DFT results

r²SCAN gives Cd2O(O2) [R-3m] a shear modulus G of 31 GPa and an elastic modulus (E) of 86 GPa.
HSE06 predicts that GdBi7In8S24 [Cm] has a calculated band gap Eg of 2.01 eV.
r²SCAN predicts that Mn3FeNiBi2 [Ima2] has a weighted surface energy γ̄ (Wulff shape) of 0.65 J m⁻², an area fraction of the dominant facet family in the Wulff shape of 70 %, an equilibrium crystal shape (ECS) flatness of 1.02, a crystal elongation from the Wulff construction of 1.62, a sphericity Ψ of the equilibrium particle shape of 0.84 and an E_form (5 nm NP) of 0.112 eV/atom.
PET-MAD, on structures that it relaxed and DFT didn't gives a (110)-oriented Li4SrO surface [P4/nmm] (remark: on (110), N next to Sr, H to O and Sr) a dissociative adsorption barrier of gas-phase NH3 (MLIP, on MLIP-relaxed structures) of 0.01 eV, an energy barrier for NH3(ads) dissociation from a machine learning force field (MLFF), with structures optimised by the same model of 0.58 eV and a transition-state energy ETS for dissociative adsorption of NH3 (ML force field for both relaxation and energies) of 0.01 eV.
r²SCAN gives Cs2Nb5O8 [P4/mmm] a mean atomic volume of 15.5 Å³/atom.
r²SCAN+rVV10 gives BiSnNb2S4 [P-3m1] a net magnetization of 0.00 μ_B/atom.
r²SCAN gives a (10-12)-oriented BeWO4 surface [P3_121] a surface energy σ of 0.55 J m⁻².
a fit to the RPA's screening (on r²SCAN's bands) predicts that Cd2Sb2AsI [C2/c] has a range-separation parameter of the model dielectric function of 1.17 Å⁻¹.
r²SCAN+U predicts that NaFe16Ge7O32 [R3m] has a mass density of 5.29 g/cc and a decomposition energy ΔEd (compound minus competing phases) of 33 meV/atom.
r²SCAN+rVV10 predicts that Ag5AlTe4 [P1] has a mass density of 6.81 g/cc and a crystal binding energy relative to isolated atoms of 3.09 eV/atom.
PBEsol gives a (213)-oriented TiTaAl2 surface [I4/mmm] a surface energy σ of 2.24 J m⁻².
r²SCAN predicts that a neutral vacancy on the O sublattice in PbLa2ZrO7 [Imma] (O-rich limit) has a defect formation energy of 2.55 eV.
r²SCAN gives Na2BiCu4O8 [I4/mmm] (remark: the magnetic order is undecided) a maximum atomic magnetic moment μ_max of 0.47 μB, a spontaneous magnetization of 0.06 T, a magnitude of the spin polarization at the Fermi level of 90 % and an energy by which FM order is favored over the best competing order of -21 meV per magnetic atom.
r²SCAN predicts that BaHfTe3 [Cmcm] has a mass density of 6.85 g/cc, a decomposition energy ΔEd (compound minus competing phases) of 44 meV/atom, a crystal binding energy relative to isolated atoms of 4.45 eV/atom and a DOS at the Fermi level of 0.01 per eV per atom.
r²SCAN predicts that CaFe2Si2 [I4/mmm] has a calculated band gap Eg of 0.00 eV.
r²SCANh gives In2MoO6 [P4_2/mnm] a net magnetization of 0.00 μ_B/atom.
r²SCAN gives Cu6PtO8 [C2/m] a mean atomic volume of 12.1 Å³/atom.
r²SCAN predicts that W7Zn [Cmme] has a ΔHf of 0.04 eV/atom.
r²SCAN+rVV10 gives AgHg2InS4 [I-42m] a ΔHf of -0.38 eV/atom.
PBEsol, at the ground state's structure gives K2Y3BO4N2 [R-3m] an estimated EC − E_5d(Ce³⁺) of 0.61 eV.
r²SCAN gives a (511)-oriented vacancy-ordered double perovskite Cs2PtI6 surface a surface energy σ of 0.15 J m⁻².
r²SCAN predicts that Fe8B2Sb [P422] (remark: with most of the surface rearranged) has a weighted surface energy γ̄ (Wulff shape) of 1.60 J m⁻², an area fraction of the dominant facet family in the Wulff shape of 39 %, an equilibrium crystal shape (ECS) flatness of 1, a crystal elongation from the Wulff construction of 1.08, a sphericity Ψ of the equilibrium particle shape of 0.96 and an E_form (5 nm NP) of 0.190 eV/atom.
r²SCAN predicts that ZnBeTe2 [Pmn2_1] has a ΔHf of -0.49 eV/atom.
PBEsol gives Zr5AgHg2 [P4_2/mcm] a net magnetization of 0.00 μ_B/atom.
r²SCAN predicts that NaCa4Ag2Te6 [P-3m1] has a shear modulus G of 14 GPa and an elastic modulus (E) of 38 GPa.
r²SCAN predicts that MgBe4N3 [P-31m] has a net magnetization of 0.00 μ_B/atom.
HSE06 gives MoSn15Ge16Si31Br [P1] a calculated band gap Eg of 0.61 eV.
r²SCAN+U, with Gd³⁺ and U = 5 eV gives Gd2W4O15 [P2_1/c] (U: 5, valence: 3) a position of the highest occupied 4f level (r2SCAN+U) of -4.2 eV and a bottom of the unoccupied 4f states (r2SCAN+U) of 7.3 eV.
NEVPT2 gives MgSO4 [Pnma] a Ni²⁺ ³T_2 absorption band energy of 0.77 eV, a Ni²⁺ ³T_1(F) absorption band energy of 1.41 eV and a Ni(II) ³T1(P) d–d band energy of 3.10 eV.
HSE06 predicts that HfNb4O8 [P6_3/mmc] has a calculated band gap Eg of 1.55 eV.
r²SCANh gives Si15BC16 [Cm] a mean atomic volume of 10.2 Å³/atom.
r²SCAN+rVV10 predicts that the (201) surface of Li3B13N13 [Pm] has a surface energy σ of 0.34 J m⁻².